Computed values

## individual Ag adatom on Rh(111) at +3% (tensile) in-plane biaxial strain
GGA-PBEsol results
shortest interatomic distance to Rh at the top of the lowest hopping barrier: 2.61 Å
saddle-point height over the outermost atom of the clean surface, lowest-energy hopping path: 2.15 Å
net Bader charge at the saddle point of the lowest-energy hopping path: 0.10 e
magnitude of the adatom's Hirshfeld spin moment at the transition state of the lowest-barrier hop: 0.00 μ_B